First-principles data

compound & case & theory & WBI(Ge–O_carboxyl) & lowest Wiberg bond order from Ge to the ligand's amine N & WBI_max(Ge–N_amine), ligand & Ge–OH Wiberg bond index (min) & largest Ge–O(hydroxo) Wiberg bond index \\
\hline
monoanion [Ge(C$_{2}$H$_{4}$NO$_{2}$)$_{2}$(OH)$_{3}$]⁻ in water solution & octahedral, singlet, ligand bound by 2 amine N and 1 carboxyl O; ligand, in any protonation state: glycinate & ωB97M-V/SMD//B3LYP-D4 with no outer waters & 0.43 & 0.43 & 0.45 & 0.62 & 0.65 \\